Computed values

near-interfacial nitrogen vacancy in the SiO2/GaN(1-100) system, d = 6.2 Å from interface 1 into GaN, NN: 4 Ga by TASK (remark: one site in one model; shallow levels aren't counted) → q(EF = E_VBM), GaN 1 e, q(EF = E_CBM), GaN -1 e